Relaxed structures from a DFT study of O2 adsorbed on Rh(111) precovered with 9.9 CO per nm²

They can include metastable forms and reference structures, such as a clean host or a free molecule. Learned potentials proposed many of the starting structures, and made any amorphous part.

A slab (C10O12Rh64), relaxed in rev-vdW-DF2 with the first 32 atoms held:
86
Lattice="10.7803 0 0 -5.3901 9.336 0 0 0 25" pbc="T T F"
Rh 0 1.556 6
Rh 2.695 1.556 6
Rh 5.39 1.556 6
Rh 8.085 1.556 6
Rh -1.347 3.89 6
Rh 1.347 3.89 6
Rh 4.043 3.89 6
Rh 6.738 3.89 6
Rh -2.695 6.224 6
Rh 0 6.224 6
Rh 2.695 6.224 6
Rh 5.39 6.224 6
Rh -4.043 8.558 6
Rh -1.348 8.558 6
Rh 1.348 8.558 6
Rh 4.043 8.558 6
Rh 1.347 0.778 8.2
Rh 4.043 0.778 8.2
Rh 6.738 0.778 8.2
Rh 9.433 0.778 8.2
Rh 0 3.112 8.2
Rh 2.695 3.112 8.2
Rh 5.39 3.112 8.2
Rh 8.085 3.112 8.2
Rh -1.347 5.446 8.2
Rh 1.347 5.446 8.2
Rh 4.043 5.446 8.2
Rh 6.738 5.446 8.2
Rh -2.695 7.78 8.2
Rh 0 7.78 8.2
Rh 2.695 7.78 8.2
Rh 5.39 7.78 8.2
Rh -1.349 7.003 10.333
Rh 2.693 0.007 10.378
Rh 5.369 0.003 10.379
Rh 8.079 0.007 10.367
Rh 10.774 0.004 10.354
Rh 1.351 2.337 10.379
Rh 4.03 2.339 10.382
Rh 6.739 2.333 10.374
Rh 9.423 2.336 10.367
Rh -0.003 4.681 10.384
Rh 2.688 4.672 10.366
Rh 5.38 4.676 10.383
Rh 8.072 4.684 10.379
Rh 1.335 6.997 10.384
Rh 4.041 6.997 10.379
Rh 6.73 6.999 10.378
Rh 0 1.564 12.625
Rh 5.387 1.564 12.635
Rh -1.343 3.875 12.646
Rh 1.341 3.886 12.649
Rh 4.044 3.889 12.632
Rh 6.728 3.888 12.635
Rh -2.672 6.246 12.632
Rh -0.01 6.229 12.569
Rh 2.694 6.231 12.648
Rh -1.355 8.526 12.632
Rh -4.06 8.567 12.554
Rh 1.363 8.561 12.645
Rh 4.035 8.553 12.626
Rh 2.691 1.527 12.674
Rh 8.091 1.552 12.657
Rh 5.412 6.241 12.674
C 10.776 0.002 14.011
C 5.499 0.077 14.066
C 5.359 3.128 14.094
C 0.006 3.258 14.111
C 8.07 4.535 14.066
C 2.645 4.695 14.079
C 2.575 7.703 14.11
O -1.753 7.235 14.275
O -0.554 6.542 14.44
C 2.69 1.448 14.527
C 8.123 1.534 14.515
C 5.476 6.28 14.528
O 5.42 0.038 15.238
O 8.064 4.623 15.238
O -5.322 9.297 15.19
O 5.356 3.129 15.27
O 0.002 3.196 15.284
O 2.679 4.676 15.255
O 2.625 7.736 15.283
O 2.698 1.402 15.672
O 8.143 1.523 15.66
O 5.516 6.294 15.673

A slab (C10O12Rh64), relaxed in rev-vdW-DF2 with the first 32 atoms held:
86
Lattice="10.7803 0 0 -5.3901 9.336 0 0 0 25" pbc="T T F"
Rh 0 1.556 6
Rh 2.695 1.556 6
Rh 5.39 1.556 6
Rh 8.085 1.556 6
Rh -1.347 3.89 6
Rh 1.347 3.89 6
Rh 4.043 3.89 6
Rh 6.738 3.89 6
Rh -2.695 6.224 6
Rh 0 6.224 6
Rh 2.695 6.224 6
Rh 5.39 6.224 6
Rh -4.043 8.558 6
Rh -1.348 8.558 6
Rh 1.348 8.558 6
Rh 4.043 8.558 6
Rh 1.347 0.778 8.2
Rh 4.043 0.778 8.2
Rh 6.738 0.778 8.2
Rh 9.433 0.778 8.2
Rh 0 3.112 8.2
Rh 2.695 3.112 8.2
Rh 5.39 3.112 8.2
Rh 8.085 3.112 8.2
Rh -1.347 5.446 8.2
Rh 1.347 5.446 8.2
Rh 4.043 5.446 8.2
Rh 6.738 5.446 8.2
Rh -2.695 7.78 8.2
Rh 0 7.78 8.2
Rh 2.695 7.78 8.2
Rh 5.39 7.78 8.2
Rh 8.08 0 10.383
Rh 10.766 0.003 10.363
Rh 1.338 2.345 10.363
Rh 4.011 2.331 10.391
Rh 6.73 2.337 10.358
Rh 9.43 2.336 10.381
Rh -0.002 4.673 10.384
Rh 2.684 4.672 10.381
Rh 5.391 4.667 10.356
Rh 8.079 4.673 10.358
Rh -4.056 7.031 10.391
Rh -1.346 7.004 10.379
Rh 1.341 7.006 10.366
Rh 4.033 7.01 10.381
Rh -2.689 9.333 10.361
Rh -0.001 9.334 10.379
Rh 6.731 3.893 12.481
Rh 2.69 1.524 12.609
Rh 0.009 1.551 12.552
Rh -0.006 6.21 12.626
Rh 2.704 6.219 12.627
Rh -4.017 8.578 12.606
Rh -1.342 8.554 12.642
Rh 1.357 8.57 12.626
Rh 5.399 1.568 12.683
Rh 8.072 1.574 12.708
Rh -1.371 3.891 12.707
Rh 1.345 3.87 12.653
Rh 4.058 3.892 12.664
Rh -2.702 6.21 12.683
Rh 5.396 6.209 12.664
Rh 4.059 8.569 12.653
C 1.358 6.996 14.049
C 6.686 0.774 14.121
C 4.229 2.448 14.115
C 4.077 5.425 14.113
C -1.368 5.494 14.12
C 6.731 6.775 14.117
C 8.847 2.672 14.217
O 1.711 0.567 14.262
O 0.523 1.253 14.456
C 1.322 3.871 14.514
C -1.356 8.562 14.503
C 4.046 8.587 14.514
O 1.359 6.996 15.227
O 6.683 0.727 15.296
O 4.103 2.389 15.282
O 4.04 5.446 15.287
O -1.331 5.519 15.295
O 6.719 6.915 15.283
O 8.927 2.626 15.381
O -1.358 8.562 15.648
O 1.321 3.895 15.659
O 4.026 8.576 15.659

A slab (C10O12Rh64), relaxed in rev-vdW-DF2 with the first 32 atoms held:
86
Lattice="10.7803 0 0 -5.3901 9.336 0 0 0 25" pbc="T T F"
Rh 0 1.556 6
Rh 2.695 1.556 6
Rh 5.39 1.556 6
Rh 8.085 1.556 6
Rh -1.347 3.89 6
Rh 1.347 3.89 6
Rh 4.043 3.89 6
Rh 6.738 3.89 6
Rh -2.695 6.224 6
Rh 0 6.224 6
Rh 2.695 6.224 6
Rh 5.39 6.224 6
Rh -4.043 8.558 6
Rh -1.348 8.558 6
Rh 1.348 8.558 6
Rh 4.043 8.558 6
Rh 1.347 0.778 8.2
Rh 4.043 0.778 8.2
Rh 6.738 0.778 8.2
Rh 9.433 0.778 8.2
Rh 0 3.112 8.2
Rh 2.695 3.112 8.2
Rh 5.39 3.112 8.2
Rh 8.085 3.112 8.2
Rh -1.347 5.446 8.2
Rh 1.347 5.446 8.2
Rh 4.043 5.446 8.2
Rh 6.738 5.446 8.2
Rh -2.695 7.78 8.2
Rh 0 7.78 8.2
Rh 2.695 7.78 8.2
Rh 5.39 7.78 8.2
Rh 6.729 7.005 10.329
Rh 1.344 2.342 10.372
Rh 4.033 2.337 10.353
Rh 6.732 2.341 10.368
Rh 9.426 2.336 10.357
Rh 0.006 4.666 10.383
Rh 2.685 4.668 10.382
Rh 5.388 4.67 10.383
Rh 8.081 4.67 10.383
Rh -1.352 6.996 10.399
Rh 1.341 7.003 10.361
Rh 4.041 6.996 10.398
Rh -2.696 9.333 10.381
Rh -0.004 9.334 10.374
Rh 2.699 9.331 10.373
Rh 5.389 9.334 10.382
Rh 8.073 1.549 12.631
Rh -0.002 1.558 12.577
Rh 2.698 1.558 12.578
Rh 5.401 1.551 12.634
Rh -1.35 3.9 12.644
Rh 4.048 3.9 12.645
Rh -2.724 6.238 12.637
Rh -0.01 6.22 12.64
Rh 2.704 6.223 12.639
Rh 5.417 6.232 12.632
Rh -4.045 8.607 12.559
Rh 1.349 8.56 12.63
Rh 1.35 3.854 12.677
Rh 6.738 3.893 12.665
Rh -1.377 8.566 12.662
Rh 4.071 8.565 12.665
C 4.056 2.323 14.028
C 9.42 2.326 14.023
C 6.729 0.774 14.085
C -1.275 5.408 14.083
C 3.948 5.407 14.086
C 1.341 6.989 14.064
O 6.734 6.62 14.279
C 1.342 3.763 14.529
C 6.731 3.874 14.522
O -4.054 7.999 14.45
C -1.385 8.566 14.522
C 4.063 8.569 14.525
O -1.271 2.264 15.2
O 3.966 2.264 15.204
O 1.344 6.995 15.242
O 6.729 0.773 15.262
O -1.351 5.446 15.257
O 4.026 5.447 15.259
O 1.341 3.728 15.674
O 6.73 3.857 15.667
O -1.365 8.563 15.667
O 4.037 8.567 15.67

A slab (C10O12Rh64), relaxed in rev-vdW-DF2 with the first 32 atoms held:
86
Lattice="10.7803 0 0 -5.3901 9.336 0 0 0 25" pbc="T T F"
Rh 0 1.556 6
Rh 2.695 1.556 6
Rh 5.39 1.556 6
Rh 8.085 1.556 6
Rh -1.347 3.89 6
Rh 1.347 3.89 6
Rh 4.043 3.89 6
Rh 6.738 3.89 6
Rh -2.695 6.224 6
Rh 0 6.224 6
Rh 2.695 6.224 6
Rh 5.39 6.224 6
Rh -4.043 8.558 6
Rh -1.348 8.558 6
Rh 1.348 8.558 6
Rh 4.043 8.558 6
Rh 1.347 0.778 8.2
Rh 4.043 0.778 8.2
Rh 6.738 0.778 8.2
Rh 9.433 0.778 8.2
Rh 0 3.112 8.2
Rh 2.695 3.112 8.2
Rh 5.39 3.112 8.2
Rh 8.085 3.112 8.2
Rh -1.347 5.446 8.2
Rh 1.347 5.446 8.2
Rh 4.043 5.446 8.2
Rh 6.738 5.446 8.2
Rh -2.695 7.78 8.2
Rh 0 7.78 8.2
Rh 2.695 7.78 8.2
Rh 5.39 7.78 8.2
Rh -1.357 7.008 10.331
Rh 2.692 0.003 10.383
Rh 5.38 0.002 10.398
Rh 8.076 0.005 10.373
Rh 1.336 2.344 10.354
Rh 4.041 2.341 10.384
Rh 6.728 2.341 10.358
Rh 9.424 2.34 10.374
Rh -0.007 4.674 10.379
Rh 2.703 4.664 10.372
Rh 5.384 4.667 10.383
Rh 8.079 4.677 10.398
Rh 1.34 7.006 10.38
Rh 4.029 7.008 10.354
Rh 6.734 7.004 10.383
Rh -5.385 9.333 10.366
Rh -0.012 1.547 12.632
Rh 5.383 1.549 12.636
Rh 2.698 1.55 12.644
Rh 8.083 1.559 12.632
Rh 1.343 3.889 12.58
Rh 6.741 3.902 12.637
Rh -2.671 6.24 12.636
Rh 0.041 6.202 12.555
Rh 2.695 6.231 12.58
Rh 5.398 6.227 12.644
Rh -1.348 8.532 12.637
Rh 4.046 8.575 12.632
Rh -1.326 3.91 12.663
Rh 4.007 3.912 12.672
Rh 1.343 8.531 12.662
Rh -4.042 8.559 12.662
C 1.331 2.338 14.026
C 4.033 7.019 14.026
C 9.408 0.795 14.089
C 4.038 0.88 14.083
C 6.718 2.348 14.065
C 6.652 5.404 14.082
O -1.684 7.198 14.279
O -0.491 6.509 14.447
C -1.333 3.919 14.523
C 3.923 3.963 14.524
C 1.331 8.536 14.522
C -4.067 8.576 14.519
O 6.722 2.346 15.243
O 1.324 2.439 15.203
O 3.943 6.977 15.203
O 4.035 0.802 15.257
O 9.411 0.793 15.266
O 6.72 5.449 15.256
O -1.348 3.903 15.668
O 3.893 3.983 15.67
O -4.085 8.589 15.664
O 1.338 8.558 15.667

A slab (C10O12Rh64, net moment 2 μB), relaxed in rev-vdW-DF2 with the first 32 atoms held:
86
Lattice="10.7803 0 0 -5.3901 9.336 0 0 0 25" pbc="T T F"
Rh 0 1.556 6
Rh 2.695 1.556 6
Rh 5.39 1.556 6
Rh 8.085 1.556 6
Rh -1.347 3.89 6
Rh 1.347 3.89 6
Rh 4.043 3.89 6
Rh 6.738 3.89 6
Rh -2.695 6.224 6
Rh 0 6.224 6
Rh 2.695 6.224 6
Rh 5.39 6.224 6
Rh -4.043 8.558 6
Rh -1.348 8.558 6
Rh 1.348 8.558 6
Rh 4.043 8.558 6
Rh 1.347 0.778 8.2
Rh 4.043 0.778 8.2
Rh 6.738 0.778 8.2
Rh 9.433 0.778 8.2
Rh 0 3.112 8.2
Rh 2.695 3.112 8.2
Rh 5.39 3.112 8.2
Rh 8.085 3.112 8.2
Rh -1.347 5.446 8.2
Rh 1.347 5.446 8.2
Rh 4.043 5.446 8.2
Rh 6.738 5.446 8.2
Rh -2.695 7.78 8.2
Rh 0 7.78 8.2
Rh 2.695 7.78 8.2
Rh 5.39 7.78 8.2
Rh 2.69 0.003 10.375
Rh 5.386 0.002 10.373
Rh 8.08 0 10.365
Rh 10.766 0.007 10.36
Rh 1.352 2.332 10.382
Rh 4.037 2.337 10.375
Rh 6.732 2.338 10.363
Rh 9.428 2.336 10.373
Rh -0.004 4.671 10.373
Rh 2.682 4.676 10.36
Rh 5.388 4.678 10.385
Rh 8.081 4.67 10.362
Rh -1.354 7.005 10.362
Rh 1.345 7.006 10.365
Rh 4.051 6.997 10.371
Rh 6.728 6.999 10.385
Rh 8.052 1.516 12.569
Rh -0.017 1.579 12.637
Rh 5.368 1.586 12.589
Rh -1.359 3.896 12.644
Rh 1.32 3.893 12.636
Rh 4.035 3.889 12.641
Rh 6.737 3.89 12.646
Rh -2.695 6.225 12.645
Rh 2.696 6.222 12.592
Rh 0.017 6.272 12.568
Rh -4.047 8.566 12.64
Rh -1.385 8.562 12.589
Rh 4.045 8.559 12.593
Rh 2.711 1.547 12.68
Rh 5.352 6.246 12.672
Rh 1.332 8.566 12.737
C 10.734 0.04 14.033
C 2.64 4.687 14.032
C 5.44 3.115 14.069
C -0.061 3.156 14.101
C -2.668 4.656 14.086
C -2.675 7.739 14.068
C 7.421 0.482 14.173
C 0.598 7.329 14.175
C 2.757 1.52 14.533
C 5.293 6.281 14.526
O 5.42 3.034 15.244
O 2.648 4.768 15.21
O -2.615 7.796 15.242
O 5.279 9.329 15.21
O 7.479 0.578 15.337
O -0.035 3.141 15.276
O -2.687 4.669 15.263
O 0.543 7.228 15.339
O 2.768 1.514 15.68
O 5.278 6.291 15.672
O 8.576 2.54 17.551
O 9.354 1.635 17.779
